Computed values

Q: What does r²SCAN+rVV10 give for CsRb2BiBr6 (No. 14)?
A: The Bi–Br nearest-neighbor distance is 2.86 Å, the Rb–Br nearest-neighbor distance is 3.37 Å and the Cs–Br nearest-neighbor distance is 3.46 Å.

Task: estimate the r²SCAN+rVV10 result for Rb2TlTeS (No. 11).
Answer: Tl–S nearest-neighbor distance 2.56 Å, Tl–Te nearest-neighbor distance 3.04 Å and Rb–S nearest-neighbor distance 3.22 Å

Q: What does r²SCAN+rVV10 give for SmHoBr3 (No. 12)?
A: The Ho–Br nearest-neighbor distance is 2.87 Å and the Sm–Br nearest-neighbor distance is 2.88 Å.

Task: estimate the r²SCAN+U result for TlSnVF6 (No. 1).
Answer: V–F nearest-neighbor distance 1.85 Å, Sn–F nearest-neighbor distance 2.19 Å and Tl–F nearest-neighbor distance 2.68 Å